First-principles data

- Zn3Ga2Se6 in R3, rhombohedral, under uniaxial strain of +1% in the [0001] direction: DD-r2SCANH calculated band-gap energy 2.60 eV